Q: What does the study of a defect (r²SCAN+rVV10, against HSE06's band edges) give for a vanadium-on-copper substitution in AlInCu₂Te₄ (space group I-4, no. 82)?
A: The defect formation energy E_f (EF at midgap, most favorable chemical potentials) is 1.61 eV.

Task: estimate the r2SCAN result for RhMgSc₄ (space group F-43m, no. 216) (remark: the magnetic order is undecided).
Answer: maximum magnetic moment on an individual atom 0.11 μB, magnetization 0.07 T, magnitude of the spin polarization at the Fermi level 22 % and energy of the lowest non-ferromagnetic order relative to the ferromagnetic state 2 meV per magnetic atom

Q: What does r²SCAN+rVV10 give for RuMo7S16 (space group Amm2)?
A: The ρ is 4.91 g/cm³, the formation energy with respect to competing phases is 87 meV atom⁻¹ and the atomization energy per atom is 4.95 eV atom⁻¹.

Q: What does RPBE give for the Pd₂Fe(103) surface (space group I4/mmm, no. 139) (slab: large)?
A: The RPBE-calculated sulfur adsorption energy ΔE_S* is -1.397 eV.

Task: estimate the r2SCAN result for Co₄ThNd (space group Pmmm, no. 47).
Answer: volume per atom 18.8 Å³/atom

Task: estimate the r2SCAN result for the (110) surface of AgCd (space group Pm-3m).
Answer: surface formation energy 0.84 J m⁻²

Task: estimate the PBEsol result for Pt₃Ge (space group I4/mcm, no. 140).
Answer: area-averaged γ of the equilibrium crystal shape (ECS) 1.59 J m⁻², flatness of the equilibrium crystal habit 1, elongation of the equilibrium crystal habit 1.07, Wulff crystal sphericity 0.94 and E_form (5 nm NP) -0.150 eV atom⁻¹

Q: What does r²SCAN+rVV10 give for In₂Pt₂Ba (space group I4/mmm, no. 139)?
A: The net magnetization is 0.00 μ_B/atom.

Q: What does r2SCAN give for the FeSi-type SnRh(100) surface?
A: The ΔE_ads of undissociated H₂O at the r²SCAN level is -0.33 eV.

Task: estimate the HSE06 result for Be₂PN₃ (space group Cmc2₁, no. 36).
Answer: formation energy per atom -1.10 eV atom⁻¹

Q: What does r2SCAN give for SnPdPrH₂ (space group P6₃/mmc, no. 194) (remark: 4f moments left out)?
A: The net magnetization is 0.00 μ_B/atom.

Q: What does HSE06 give for CdBa₂As₂ (space group Ibam, no. 72)?
A: The calculated smallest direct gap is 1.44 eV and the calculated band gap with SOC is 1.18 eV.

Task: estimate the r2SCAN result for the Sn₂TiO₆(110) surface (space group P4₂/mnm, no. 136).
Answer: E_vac − E_VBM 7.70 eV

Q: What does r²SCAN+rVV10 give for CoCd₇Hg₂₄Se₃₂ (space group Cm, no. 8) (remark: the magnetic order is undecided)?
A: The net magnetization is 0.05 μ_B/atom.

Q: What does HSE06 give for Rb₂HfF₆ (rubidium hexafluorohafnate) (space group P-3m1, no. 164)?
A: The calculated energy band gap is 9.54 eV.

Q: What does r2SCAN give for the (010) surface of LaCu5Sn (space group Pnma)?
A: The electron work function is 3.75 eV.